We ran RPBE//rev-vdW-DF2 on the reaction Ni(dmap)2(g) + 5 AlH3(N(CH3)3)(g) → NiAl3(s) + 2 AlH2(dmap)(g) + 5 N(CH3)3(g) + 11/2 H2(g) (dmap: 1-dimethylamino-2-propoxide) (remark: this method missed its lab check, putting depositions too far uphill) and found that its ZPE-uncorrected reaction energy (electronic energies only) is -5.01 eV, its reaction free energy ΔG(T = 200 °C, pi = 1 bar for each gas) is -9.27 eV, its reaction free energy ΔG(T = 300 °C, pi = 1 bar for each gas) is -10.09 eV and its reaction free energy ΔG(T = 400 °C, pi = 1 bar for each gas) is -10.91 eV. We ran r2SCAN+rVV10//rev-vdW-DF2 on the reaction Ni(CH2CHCH2)Cp(g) + 21 O3(g) → Ni(s) + 8 CO2(g) + 21 O2(g) + 5 H2O(g) (remark: this method missed its lab check, putting depositions too far uphill) and found that its ZPE-uncorrected reaction energy (electronic energies only) is -82.38 eV, its reaction free energy ΔG(T = 200 °C, pi = 1 bar for each gas) is -90.13 eV, its reaction free energy ΔG(T = 300 °C, pi = 1 bar for each gas) is -91.84 eV and its reaction free energy ΔG(T = 400 °C, pi = 1 bar for each gas) is -93.50 eV. When the reaction W(CO)6(g) + 2 (CH3)3CNH2(g) → W(s) + 11/4 CH3C(CH2)CH3(g) + 3 CO2(g) + N2(g) is calculated with optB88-vdW//rev-vdW-DF2 (remark: this method missed its lab check, putting depositions too far uphill), the ZPE-uncorrected reaction energy (electronic energies only) is 0.12 eV, the reaction free energy ΔG(T = 200 °C, pi = 1 bar for each gas) is -2.49 eV, the reaction free energy ΔG(T = 300 °C, pi = 1 bar for each gas) is -2.98 eV and the reaction free energy ΔG(T = 400 °C, pi = 1 bar for each gas) is -3.47 eV. We ran rev-vdW-DF2 on the reaction Ir(C2H4)2(acac)(g) → Ir(s) + 2 CH2CO(g) + 2 C2H4(g) + 1/2 C2H2(g) + H2(g) (acac: acetylacetonate) (remark: this method missed its lab check, putting depositions too far uphill) and found that its ZPE-uncorrected reaction energy (electronic energies only) is 4.17 eV, its reaction free energy ΔG(T = 200 °C, pi = 1 bar for each gas) is 0.20 eV, its reaction free energy ΔG(T = 300 °C, pi = 1 bar for each gas) is -0.51 eV and its reaction free energy ΔG(T = 400 °C, pi = 1 bar for each gas) is -1.21 eV. When Ti(N(CH3)2)4(gas) + 2 SiH4(gas) → TiSi2(solid) + 4 HCN(gas) + 6 H2(gas) + 4 CH4(gas) is calculated with optB88-vdW//rev-vdW-DF2 (remark: this method missed its lab check, putting depositions too far uphill), the ZPE-uncorrected reaction energy (electronic energies only) is 5.24 eV, the reaction free energy ΔG(T = 200 °C, pi = 1 bar for each gas) is -2.81 eV, the reaction free energy ΔG(T = 300 °C, pi = 1 bar for each gas) is -4.25 eV and the reaction free energy ΔG(T = 400 °C, pi = 1 bar for each gas) is -5.70 eV. We ran r2SCAN+rVV10//rev-vdW-DF2 on the reaction Ru(CH2CHCHCH2)(PhEt)(g) + 13 O2(g) → Ru(s) + 12 CO2(g) + 6 H2(g) + 2 H2O(g) (PhEt: ethylbenzene) (remark: this method missed its lab check, putting depositions too far uphill) and found that its ZPE-uncorrected reaction energy (electronic energies only) is -51.30 eV, its reaction free energy ΔG(T = 200 °C, pi = 1 bar for each gas) is -55.25 eV, its reaction free energy ΔG(T = 300 °C, pi = 1 bar for each gas) is -55.93 eV and its reaction free energy ΔG(T = 400 °C, pi = 1 bar for each gas) is -56.62 eV. We ran r2SCAN+rVV10//rev-vdW-DF2 on the reaction 5 Ti(CH3)2Cp2(g) + 9 SiH2Cl2(g) → Ti5Si3(s) + 10 CpH(g) + 6 SiHCl3(g) + 10/3 CH3CH2CH3(g) + 8/3 H2(g) (remark: this method missed its lab check, putting depositions too far uphill) and found that its ZPE-uncorrected reaction energy (electronic energies only) is 1.51 eV, its reaction free energy ΔG(T = 200 °C, pi = 1 bar for each gas) is -3.55 eV, its reaction free energy ΔG(T = 300 °C, pi = 1 bar for each gas) is -4.64 eV and its reaction free energy ΔG(T = 400 °C, pi = 1 bar for each gas) is -5.69 eV. When the reaction 1/2 Al(C2H5)3(g) + 1/2 [Cu(Me-amd)]2(g) → Cu(s) + 1/2 Al(Me-amd)(C2H5)2(g) + 1/2 HMe-amd(g) + 1/2 C2H4(g) (HMe-amd: N,N'-dimethylacetamidine, Me-amd: N,N'-dimethylacetamidinate) is calculated with optB88-vdW//rev-vdW-DF2 (remark: this method missed its lab check, putting depositions too far uphill), the ZPE-uncorrected reaction energy (electronic energies only) is -0.90 eV, the reaction free energy ΔG(T = 200 °C, pi = 1 bar for each gas) is -1.33 eV, the reaction free energy ΔG(T = 300 °C, pi = 1 bar for each gas) is -1.42 eV and the reaction free energy ΔG(T = 400 °C, pi = 1 bar for each gas) is -1.50 eV.